Computed values

We ran DD-r2SCANH with spin-orbit coupling on GeSTe (P2_1/c) and found that its theoretical E_gap is 1.99 eV.